OH-terminated SiO2(101) (α-cristobalite, single silanols, 4.9 OH nm⁻²), etch step (*O)3Si(NH2) + HF(g) + H2O(g) → (*O)3SiF + H2O(g) + NH3(g) (HF replacing NH2, with H2O as the proton's relay), 1.63 nm² cell
functional: transition-state theory on HSE06-D3(BJ)//r2SCAN+rVV10 with a CCSD(T) cluster correction
remark: r2SCAN+rVV10 missed its lab check on barriers; the products lie above the transition state
log10 of the forward rate constant (s⁻¹) at 25 °C, starting from the adsorbed reactant: 0.1
log10 of the forward rate constant (s⁻¹) at 250 °C, starting from the adsorbed reactant: 4.8
log10 of the forward rate constant (s⁻¹) at 600 °C, starting from the adsorbed reactant: 7.3

(2×1) dimer reconstruction of silicon (100) bearing one chemisorbed hydrogen atom on each dimer atom, reaction Si-H* + Si2Cl6 → Si-Cl* + SiH(SiCl3)Cl2 (ligand's swap with surface hydrogen; SiCl3 = trichlorosilyl), 1.18 nm² cell
functional: transition-state theory on HSE06-D3(BJ)//r2SCAN+rVV10
remark: not checked against measurements
log_10 k(300 °C) for barrier crossing by the adsorbed reactant (k in s⁻¹): -0.5
log_10 k(400 °C) for barrier crossing by the adsorbed reactant (k in s⁻¹): 1.4